Q: What does r2SCAN+D3(BJ) give for a neutral S-on-Se antisite defect (site 4 of 6) in ordered GaSe0.75S0.25 (P3m1) (supercell size: 48 atoms, reference: pure elements)?
A: The formation energy E_f is -0.29 eV.

Task: estimate the PBE result for the neutral Ge vacancy (8-fold site) in MoGeSi (Pmn2_1) (supercell size: 24 atoms, reference: pure elements).
Answer: formation energy E_f 2.67 eV

Q: What does MACE-MPA-0 (machine-learned potential) give for the neutral O vacancy (next to 2 Cd and 4 Mg) in Mg5CdO6 (C2/m) (supercell size: 24 atoms, reference: pure elements)?
A: The formation energy E_f is 4.92 eV.

Q: What does rev-vdW-DF2 give for the neutral Te vacancy in WSeTe (P-3m1) (supercell size: 24 atoms, reference: pure elements)?
A: The formation energy E_f is 2.41 eV.

Q: What does PET-OMat-S (machine-learned potential) give for the neutral Ge vacancy (site 1 of 5) in ordered Ge0.625Si0.375 (P3m1) (Ge-rich limit, 32-atom supercell)?
A: The formation energy E_f is 2.28 eV.

Q: What does PBEsol+D3(BJ) give for the neutral O vacancy (next to 3 Mg and 1 Zn) in ordered Mg0.25Cd0.25Zn0.5O (P3m1) (supercell size: 32 atoms, reference: pure elements) (remark: doubtful: it includes the strain energy of another functional's geometry)?
A: The formation energy E_f is 5.50 eV.

Q: What does WC give for a neutral As interstitial in SrNi2As2 (I4/mmm) (under +1.2% of biaxial strain in the (001) plane (on the ordered crystal's own axes), 25-atom cell, from the pure elements) (remark: doubtful: it includes the strain energy of another functional's geometry)?
A: The formation energy E_f is 2.05 eV.

Q: What does PBE give for the neutral Zr vacancy (site 2 of 2) in ordered ZrSi0.5Ge0.5O4 (I-4) (supercell size: 24 atoms, reference: pure elements) (remark: doubtful: it includes the strain energy of another functional's geometry)?
A: The formation energy E_f is 16.20 eV.

Q: What does r²SCAN give for neutral interstitial H in copper (Cu) (supercell size: 27 atoms, reference: pure elements)?
A: The formation energy E_f is 0.50 eV.

Q: What does r²SCAN give for the neutral S vacancy in millerite (nickel(II) sulfide) (Ni-rich limit, 30-atom supercell) (remark: doubtful: it includes the strain energy of another functional's geometry)?
A: The formation energy E_f is 0.85 eV.

Q: What does PBE give for the neutral As vacancy in RuSbAs (Pmn2_1) (-1% biaxial epitaxial strain on (010) (ordered-phase indexing), 24-atom simulation cell, elemental phases as reference)?
A: The formation energy E_f is 3.31 eV.

Task: estimate the PW91 result for the neutral O vacancy (next to 1 Al, 2 Ga and 1 In) in ordered In0.5GaAl0.5O3 (Cm) (supercell size: 30 atoms, reference: pure elements) (remark: doubtful: it includes the strain energy of another functional's geometry).
Answer: formation energy E_f 3.38 eV

Task: estimate the PBEsol result for the neutral N vacancy (next to 1 Ge and 3 Si) in ordered Ge1.5Si1.5N4 (R-3m) (supercell size: 28 atoms, reference: pure elements) (remark: doubtful).
Answer: formation energy E_f 3.95 eV

Q: What does optB88-vdW give for a neutral Nb-on-Ta antisite defect (site 1 of 2) in ordered Ta0.75Nb0.25S2 (C2/m) (supercell size: 24 atoms, reference: pure elements) (remark: doubtful: it includes the strain energy of another functional's geometry)?
A: The formation energy E_f is -0.04 eV.

Q: What does PBE+D3(BJ) give for the neutral Pt vacancy in HfPtS4 (C2/m) (supercell size: 36 atoms, reference: pure elements)?
A: The formation energy E_f is 3.97 eV.

Q: What does MACE-MPA-0 (machine-learned potential) give for the neutral Si vacancy in Sc2ZnSiO6 (P2_1/c) (supercell size: 40 atoms, reference: pure elements)?
A: The formation energy E_f is 12.23 eV.

Task: estimate the r2SCAN+D3(BJ) result for the neutral O vacancy (next to 2 Al, 1 Cu and 1 In) in Cu3In2AlO6 (C2/m) (supercell size: 36 atoms, reference: pure elements).
Answer: formation energy E_f 4.50 eV

Task: estimate the r²SCAN result for a neutral Au interstitial in gold(I) oxide (Au2O) (Pn-3m) (Au-rich limit, 24-atom supercell) (remark: doubtful).
Answer: formation energy E_f 1.71 eV

Task: estimate the PBEsol result for the neutral Cu vacancy in AlCu (P4/mmm) (Cu-rich limit, 32-atom supercell).
Answer: formation energy E_f 0.27 eV

Q: What does PBE give for the neutral Si vacancy (next to 4 Si) in ordered Si0.5Ge0.5 (I-4m2) ((001) biaxial strain ε = -0.8%, 30-atom cell, Ge-rich limit) (remark: doubtful: it includes the strain energy of another functional's geometry)?
A: The formation energy E_f is 3.17 eV.

Q: What does r²SCAN give for the neutral As vacancy (site 4 of 5) in ordered In0.4Al0.6As (Cm) (supercell size: 30 atoms, reference: pure elements) (remark: doubtful)?
A: The formation energy E_f is 2.36 eV.

Q: What does PBE+D3(BJ) give for the neutral Te vacancy (site 2 of 3) in arsenic telluride (As2Te3) (C2/m) (As-rich limit, 30-atom supercell) (remark: doubtful)?
A: The formation energy E_f is 1.27 eV.

Task: estimate the r²SCAN result for a neutral Mo vacancy in beta-MoB2 (R-3m) (24-atom cell, Mo-rich).
Answer: formation energy E_f 3.36 eV

Task: estimate the PBE+D3(BJ) result for a neutral Se-on-S antisite in In3GaSe3S (P3m1) (32-atom cell, from the pure elements).
Answer: formation energy E_f 0.23 eV